Simulation summary

Within DFT-HSE06, the MgHg$_{2}$Te$_{3}$(010) surface in Cc, no. 9 (20.6 Å film) is found to have an ionization potential (IP) of 5.53 eV.